DFT results

At the rev-vdW-DF2 level, CH2OH adsorbed on Mo(321) precovered with 1.8 acac per nm² (1.67 nm² cell, acac: acetylacetonate) (remark: this method missed its lab check on clean surfaces; the layer has a lower arrangement that the search missed; the clean surface's cell may differ in width) shows a shift in adsorption energy vs. the clean surface (positive if weaker) of 0.06 eV.